Task: estimate the vdW-DF2 result for N2O on the bare TiN(100) surface (coverage 0.86 per nm², reacted: split into N2 (on Ti) and O (on Ti), 1 N-O bond opened) (remark: the same calculation in r2SCAN+rVV10 missed its lab check; other products may be lower).
Answer: E_ads for reactive adsorption from the gas phase (negative if exothermic) -4.65 eV

Q: What does rev-vdW-DF2 give for substitutional Mo at a lattice site 0.8 Å below the stepped Ru(10-15) surface (remark: this method missed its lab check on pure metals)?
A: The reaction energy ΔE for host + Mo(s) → Mo-substituted host + Ru(s) is -0.39 eV and the solute segregation energy (zero at the corresponding site 3.9 Å deep, negative where this site is more stable) is -0.03 eV.

Task: estimate the RPBE result for the IrO2(110)-supported Ru_3 cluster (bare support) (lowest-lying isomer found, unreacted with the support) (remark: the same calculation in r2SCAN+rVV10 missed its lab check; may include a change of the surface itself; the thin slab distorts).
Answer: energy gain per atom on clustering of isolated adatoms (positive if clustering is favorable) 0.86 eV and energy to remove one atom from the cluster as an isolated adatom 0.76 eV

Q: What does r2SCAN+rVV10 give for a rocksalt MgO/BeO (111) superlattice (period of 4 + 2 cation planes, relaxed to zero stress, space group P1, axes a_pc ≤ b_pc ≤ c_pc) (remark: this method missed its lab check; the rock-salt cell is partly reconstructed; functionals give different space groups)?
A: The ω_soft (E ∥ a) is 60 cm⁻¹, the ω_soft (E ∥ b) is 60 cm⁻¹, the soft-mode frequency (E ∥ c) is 214 cm⁻¹, the proportion of the ionic dielectric response along a arising from the soft phonon is 0.12, the relative contribution of the soft mode to the lattice dielectric constant along b is 0.12 and the soft-mode dielectric strength normalised to the sum over all polar phonons (E ∥ c) is 0.13.

Q: What does PBEsol on rescaled r2SCAN geometries (VASP) give for Te solute atom at an As lattice site, coherent TB on (111), in As1 B1 (F-43m) (rotation twin, q = +1, ΔE = E(defect at twin) − E(defect in bulk on the polar fault's lower-energy side)) (remark: not checked against measurements; uncertain by about 0.005 eV from the potential step across the fault)?
A: The site energy ΔE in a hexagonal (h) stacking environment, 1.1 Å from the centre of the planar defect towards the cation-terminated face is -0.023 eV and the site energy at 1.7 Å from the fault center toward the anion face (cubic stacking) is -0.021 eV.

Task: estimate the DFT-r2SCAN result for vacancy-mediated Ni diffusion in Al3 Ti1 (I4/mmm) (substitutional on the Al site, paired with V_Al) (remark: this method missed its lab check).
Answer: activation energy of diffusion at a fixed vacancy concentration 1.13 eV

Task: estimate the DFT-r2SCAN result for an excess Cu atom in non-crystalline Y2Si2O7 (total charge 0, sample mean over the set of cells) (remark: not checked against measurements; a learned potential made the glass; charge or spin leaves the guest in some cells; a saddle is unconfirmed).
Answer: barrier to diffuse 10 Å from its lowest-energy site 1.43 eV

Q: What does rev-vdW-DF2 give for PH2 on the Si-terminated IrSi(011) surface (axes b < a < c)?
A: The Bader charge on the adsorbate (net) is 0.19 e, the ΔWF on adsorption, 1.57 nm² per adsorbate is -0.29 eV and the highest unscaled harmonic adsorbate frequency ω_max is 2344 cm⁻¹.

Q: What does r2SCAN+rVV10 give for a free-standing (100) film of 6 cation layers cut from antipolar orthorhombic (Pbca) ZrO2 (indexed on a 10.1 × 5.3 × 5.1 Å cell, with 1 HF taken up on each face per 27 Å² cell) (remark: not checked against measurements)?
A: The average bond length of surface F bonded to 1 cation is 1.97 Å, the average atoms-in-molecules (AIM) charge per surface F atom bonded to 1 cation is -0.74 e, the mean bond distance from surface O to its 2 nearest-neighbor cations is 1.97 Å, the Bader partial charge averaged over surface oxygen atoms bridging 2 cations is -1.21 e, the mean bond distance from surface O to its 4 nearest-neighbor cations is 2.21 Å and the Bader partial charge averaged over surface oxygen atoms bridging 4 cations is -1.36 e.

Q: What does DFT (LDA) give for wurtzite AlN with In on 33.3% of the cation sites ((0001) film at +2% biaxial strain, one quasi-random Al32In16N48 cell) (remark: the same calculation in HSE06 missed its lab check)?
A: The calculated band gap (counting any defect levels) is 1.98 eV.

Task: estimate the PBEsol ΔSCF on r2SCAN+rVV10 geometries result for a surface Ge atom (bonded to 3 Ge; 0.7 Å below the surface's top heavy atom; one of 3 alike) of bare Ge(111), with adatoms and rest atoms (2×2) (remark: the real surface's full reconstruction is left out; a 3p hole stands in for the 3d one).
Answer: Ge 3d5/2 core-electron binding energy (CEBE) relative to vacuum after calibration to a single measured line 33.17 eV and Ge 3d5/2 chemical shift referenced to the substrate's own Ge 3d5/2 line -0.69 eV

Q: What does transition-state theory on r2SCAN+rVV10 give for the reaction SnH4(g) → SnH3* + H* (dissociative adsorption) at the two atoms of one dimer (bare Ge and bare Ge) on Si(001)-(2×1):H surface, apart from the reacting sites (2.36 nm² surface cell) (remark: this method missed its lab check on barriers)?
A: The log k (base 10, s⁻¹) referenced to the adsorbed state, T = 1000 °C is 11.7.

Q: What does DFT-HSE06 give for Sb on Be's site in wurtzite BeO (P63mc) (remark: not converged with the cell's size; a charge may not be stable; the host's gap may be too narrow)?
A: The (3-/4-) level relative to the valence band maximum is 8.86 eV and the (3-/4-) level's depth below the conduction band minimum is 0.71 eV.

Task: estimate the r2SCAN+rVV10 result for charge-compensated Y/Ti co-doped polar orthorhombic ZrO2 (Pca2_1) with Y on 6.25% and Ti on 3.12% of cation sites and vacancies on 1.56% of O sites (zero external stress, random alloy modelled by one Zr29Y2TiO63 SQS) (remark: not checked against measurements).
Answer: tr(ε_∞)/3 5.01

Task: estimate the r2SCAN+rVV10 on r2SCAN geometries result for a single interstitial Mo atom in a-SiBCN:H with 8% H (averaged over cells with only the lowest-energy site of each counted) (remark: not checked against measurements; the glass is a bond-switching model; the guest binds to a flaw of the glass in some cells).
Answer: (+/0) level relative to the valence band maximum 0.66 eV

Q: What does scalar-relativistic LDA give for the Mn–Se pair (neutral atoms, isolated) (lowest state found, referenced to the free atoms) (remark: not checked against measurements)?
A: The E_int at R = 0.25 Å is 8901.7 eV, the E_int at R = 0.3 Å is 5813.9 eV, the E_int at R = 0.35 Å is 3996.2 eV, the E_int at R = 0.4 Å is 2703.1 eV, the E_int at R = 0.45 Å is 1882.1 eV and the E_int at R = 0.5 Å is 1354.3 eV.

Q: What does DFT-HSE06 give for a F–Mg defect pair (FO–MgSi) in α-quartz SiO2 (P3221) (charge 0, spin 1/2, about C1 symmetry, nucleus: O with 1 Si at 1.67 Å and 1 Mg at 1.99 Å, with the most spin) (remark: HSE06, which gave the structure, may spread the hole too far)?
A: The isotropic ¹⁷O hyperfine constant A_iso is -42.8 MHz, the axial component of the ¹⁷O hyperfine tensor, (A∥ − A_iso)/2 is -127 MHz, the electric quadrupole interaction constant eQV_zz/h of O-17 is -14.3 MHz, the EFG asymmetry parameter η is 0.46, the Voronoi spin population of the atom is 0.852 electrons and the N_s↑ − N_s↓ in the atom's PAW sphere is 0.012 electrons.

Q: What does rev-vdW-DF2 give for an adlayer of SiF on Ni-terminated δ-Ni2Si(100) (axes b < a < c) (1.05 nm² cell) (remark: not checked against measurements)?
A: The adlayer energy of formation normalized per adsorbate, 1.0 adsorbates per nm², reference gases HF, SiH4 and H2 is -1.98 eV, the adlayer energy of formation normalized per adsorbate, 3.8 adsorbates per nm², reference gases HF, SiH4 and H2 is -2.12 eV, the adlayer energy of formation normalized per adsorbate, 5.7 adsorbates per nm², reference gases HF, SiH4 and H2 is -2.12 eV, the adlayer energy of formation normalized per adsorbate, 7.6 adsorbates per nm², reference gases HF, SiH4 and H2 is -2.13 eV, the adlayer energy of formation normalized per adsorbate, 9.6 adsorbates per nm², reference gases HF, SiH4 and H2 is -2.00 eV and the adlayer energy of formation normalized per adsorbate, 11.5 adsorbates per nm², reference gases HF, SiH4 and H2 is -1.80 eV.

Q: What does DFT-r2SCAN give for Al on Ga's site with added H near the interface of amorphous SiO2 on amorphous InGaZnO4 (model 2) (2.3 Å into the amorphous InGaZnO4 from interface 1) (remark: one site in one model; not checked against measurements)?
A: The passivation reaction energy referenced to H2 molecules, with the Fermi level at mid-gap of amorphous InGaZnO4 (negative = exothermic) is -1.49 eV.

Q: What does r2SCAN+rVV10 give for pentakis(dimethylamido)tantalum adsorbed on amorphous Si3N4 with 4.3 NH2 and 4.3 NH per nm² (1.16 nm² cell) (remark: not checked against measurements; one patch of a glass that a learned potential made; the slab has a lower form)?
A: The molecular adsorption energy (negative if bound) is -1.04 eV.

Task: estimate the LAK ΔSCF on r2SCAN geometries result for an O atom (neighbours Ga at 1.81 Å (which has 4 O), Zn at 1.95 Å (4 O), In at 2.28 Å (4 O); 3.19 Å from the defect) at an O vacancy (charge 0; the missing O was bonded to 1 In and 2 Ga; nearest metals Ga at 1.4 Å, In at 1.7 Å, Ga at 2.9 Å, Zn at 3.3 Å and Ga at 3.4 Å) in amorphous 1:2:1 indium-gallium-zinc oxide (remark: not checked against measurements; a learned potential made the glass).
Answer: oxygen 1s core-level binding energy minus its mean value in the film without defects -0.86 eV

Q: What does ωB97M-V//ωB97X-D3(BJ) give for dissociative electron attachment to gas-phase RhBr(CO)2 yielding Rh(CO)2⁻ + Br (remark: not checked against measurements)?
A: The E_th (thermochemical, 0 K) is 1.28 eV.

Task: estimate the PBEsol on HSE06 geometries result for Ti at a substitutional site (TiC) in cubic diamond (C) (charge -1, spin 1/2, about D2d symmetry, nucleus: Ti with 12 C at 1.85 to 2.58 Å, part of the defect and with the most spin) (remark: transition-metal guests' couplings missed their lab check; much of the isotropic part may be the PAW potential's error; the orbital term is left out, and may be large).
Answer: ⁴⁷Ti isotropic hyperfine coupling constant 13.4 MHz

Task: estimate the ωB97M-V//ωB97X-D3(BJ) result for gaseous MoS2 (name: molybdenum disulfide).
Answer: energy of the relaxed anion relative to the anion at the neutral geometry -0.36 eV

Task: estimate the HSE06 on r2SCAN geometries result for a Ga atom (bonded to 4 O; 3.62 Å from the defect) at interstitial H (charge +1; as a hydroxyl; nearest metals Ga at 2.4 Å, Zn at 2.6 Å, Ga at 2.6 Å, In at 2.7 Å and In at 2.7 Å) in a-InGaZnO4 (cooling rate 270 K/ps) (remark: such values missed their lab check; a learned potential made the glass).
Answer: ⁷¹Ga quadrupolar coupling constant C_Q 21.2 MHz

Task: estimate the HISS + one-dimensional multiphonon theory with HSE06 coupling result for P incorporated on the O sublattice (PO) in baddeleyite-type HfO2 (3-coordinate O site, mean O–Hf bond length 2.08 Å, spin-only moments 0 μB (charge +3) and 1 μB (charge +2), charge +3 in a higher-lying local minimum) (remark: it has rearranged away from the named sites; one charge is never the lowest (negative U); one vibration describes it poorly; other routes probably dominate; depends on where the coupling is taken; such values missed their lab check badly, and real capture can be far faster).
Answer: electron capture cross-section σ_n at 300 K via direct multiphonon emission, defect charge q = +3 before capture 1.1e-18 cm²

Q: What does r2SCAN+rVV10 give for the reaction Cl(g) + H* → HCl(g) (abstraction by a radical) at a surface Si atom at a step's edge on hydrogen-terminated Si(001)-2×1 surface with SB steps in the non-rebonded configuration (4.73 nm² surface cell) (remark: an electron probably moves on adsorption; other bonds change too; the surface has already gained unpaired spins)?
A: The zero-point energy correction to the activation energy from the adsorbed state is -0.09 eV and the zero-point energy correction to the adsorption energy before reaction is 0.04 eV.

Q: What does HSE06-D3(BJ)//r2SCAN+rVV10 give for the reaction N-H* + N-AlCl2* → (N)2AlCl* + HCl (later ligand exchange; following N-H* + AlCl3 → N-AlCl2* + HCl; the grafted Al is bonded to one N and two NH2 of the surface) on AlN(10-10) with NH2 on every surface Al and H on every surface N, one per atom (0.93 nm² surface cell) (remark: r2SCAN+rVV10 missed its lab check on barriers; may be largely strain; other bonds change too; the saddle may be that of another motion)?
A: The E_a is 1.96 eV, the reverse barrier from the adsorbed products is 0.38 eV and the overall kinetic barrier for reaction and desorption (largest cumulative climb between any state and a later one) is 3.25 eV.

Task: estimate the ωB97M-V/SMD//B3LYP-D4 result for Si–O hydrolysis of SiGe oxide by liquid water (cluster model: SiF3-OGe(OH)3) (model with 3 extra explicit waters, reacting associatively in pure water) (remark: this method missed its lab check).
Answer: Gibbs free energy barrier at 25 °C (largest rise from the reactants or any preceding minimum) 26.6 kJ/mol and log10 k (Eyring, per bond, k in s⁻¹, 25 °C, pure water) 8.1

Q: What does r2SCAN+rVV10 give for lanthanum and titanium co-doped monoclinic ZrO2 (P21/c) on 6.25% and 3.12% of cation sites respectively, with 1.56% of O sites vacant for charge compensation (zero external stress, random alloy modelled by one Zr29La2TiO63 SQS) (remark: not checked against measurements)?
A: The bulk modulus (Voigt–Reuss–Hill average) is 158 GPa and the shear modulus (Voigt–Reuss–Hill average) is 84 GPa.

Task: estimate the DFT-r2SCAN result for Si substituting for Ni at the (011) twin boundary in MnP-type NiSi (one antisite atom per 0.66 nm²) (remark: not checked against measurements).
Answer: E_seg(free surface) − E_seg(interface) per antisite atom in the Rice-Wang model, with E_seg negative if bound and the most stable site on either fracture surface -1.32 eV, ΔW_sep per area (antisite at its most stable site on either fracture surface) -0.32 J/m^2 and surface segregation energy of an antisite defect in bulk NiSi, most stable site on either fracture surface, negative if bound -1.69 eV

Q: What does B3LYP-D4/C-PCM with no outer waters give for [HfF(OH)5]2- (solvent: water) (octahedral coordination, spin singlet)?
A: The highest harmonic frequency is 3840 cm⁻¹.